Computed values

1. Cu2InGaO4 (Imm2), Sn substituting for In, 1 in 4: DFT-HSE06 computed energy of the lowest unoccupied state relative to the highest occupied state 0.000 eV
2. SnZnBa (#36): BEEF-vdW computed E_gap 0.00 eV